DFT results

gaseous GeH3(NCO)⁺, doublet, cation of: (isocyanato)germane by ωB97X-D3(BJ) → net atomic charge of germanium in the Hirshfeld scheme 0.56 e, Hirshfeld charge on each H atom 0.01 e, Hirshfeld charge on the isocyanato ligand 0.40 e, Hirshfeld spin on Ge 0.03, Hirshfeld Nα − Nβ for each H atom 0.01, Hirshfeld spin population on the isocyanato ligand 0.93
YCo2B2 in I4/mmm, tetragonal by r2SCAN with spin–orbit coupling + Boltzmann transport (remark: the same calculation in r2SCAN missed its lab check) → electron mean free path λ along a at 295 K, from the ρλ product and the phonon-limited resistivity 12.5 nm, electron mean free path in the c direction at 295 K, as the ρλ product over the electron-phonon resistivity 10.7 nm, λe along a (current-weighted, T = 295 K) 12.9 nm, current-weighted electron mean free path along the c axis at 295 K 11.5 nm
amorphous Al2O3 with 7.2 OH/nm², reaction [C6H6N]* + Mo(NtBu)2(NMe2)2 → NMe2* + [C6H6N]Mo(NtBu)2(NMe2) (Mo(NtBu)2(NMe2)2 = bis(tert-butylimido)bis(dimethylamido)molybdenum) at a full inhibitor layer of aniline (bound by aniline + OH* → C6H6N* + H2O; 4.5 per nm²), 1.11 nm² cell, gas at 10 Pa by transition-state theory on r2SCAN+rVV10 (remark: not checked against measurements; a higher saddle may lie on the way; a surface atom is drawn up, over an unknown barrier; an inhibitor lifts off the surface, over an unknown barrier; crowded by its periodic images; from a constrained structure, not a true saddle; includes a rearrangement of the surface; one patch of a glass that a learned potential made; the slab has a lower form; the top may be a constrained point on the way into the layer; with estimated vibrations) → common logarithm of the net per-site reaction rate in s⁻¹ at 150 °C, competition from other reactions ignored -40.8, common logarithm of the net per-site reaction rate in s⁻¹ at 250 °C, competition from other reactions ignored -32.6, common logarithm of the net per-site reaction rate in s⁻¹ at 350 °C, competition from other reactions ignored -27.5
Sb in place of one Si atom 0.6 Å below the Co/Si-terminated CoSi(100) surface, Sb relaxes off the site by RPBE on rescaled rev-vdW-DF2 geometries (remark: the same calculation in rev-vdW-DF2 missed its lab check on pure metals) → segregation energy ΔE_seg referenced to a like site 4.4 Å beneath the surface (negative values favour this site) -1.97 eV
decomposition of adsorbed MoO(CH2CHCH2) to adsorbed MoO and adsorbed CH2CHCH2 on the Mo(110) surface by RPBE//rev-vdW-DF2 (remark: this method puts whole depositions too far uphill) → ΔE of reaction with adsorbates at infinite separation 0.53 eV
ZrO2:Te (12.5 cat%) in the monoclinic P21/c phase, stress-free, one quasi-random Zr28Te4O64 cell by DFT-PBEsol (remark: not checked against measurements) → energy difference from the polar Pca2_1 phase, E − E(Pca2_1) -51.1 meV per formula unit
O interstitial in amorphous Ga-Zn-O (Ga:Zn = 5:1), at a site where it rests at charge 0 as a peroxide ion, with O bonded to Ga at 1.87 Å, and O bonded to Ga at 1.87 Å, Ga at 2.11 Å, Fermi level at the conduction band minimum, against ½O2 by HISS (remark: a learned potential made the glass; not checked against measurements, and a related check on crystals missed; a single hole may be bound too weakly; one site in one model; includes a lasting rearrangement of the glass) → defect formation energy E^f[X^q] for q = -1 -0.52 eV
orthorhombic Pca2_1 ZrO2 with Al and Ga on 6.25% and 6.25% of the cation sites and compensating V_O on 3.12% of the O sites, stress-free, one quasi-random Zr28Al2Ga2O62 cell, uniform polarization reversal with oxygen crossing the cation planes, through Pbcm by r2SCAN+rVV10 (remark: the polar phase is strongly distorted; includes an atom's hop to another site) → average displacement of the anions with respect to the cations 0.848 Å, effective charge per anion over the polarisation reversal path -2.00 e